Q: What does PET-OMAD-S (machine-learned potential) give for Bi10NbTiLa6 [P-31m, #162] ((0001) plane strained biaxially by +1%, remaining dimensions unchanged)?
A: The energy relative to the unstrained structure is 2.170 meV atom⁻¹ and the avg. in-plane stress (+ = tension) is 1.168 GPa.

Q: What does SevenNet-0 (machine-learned potential) give for KGdTe2 [R-3m] (+1.5% uniaxial strain along [1-100])?
A: The energy relative to the unstrained structure is 0.825 meV atom⁻¹ and the uniaxial normal stress (compression negative) is 0.490 GPa.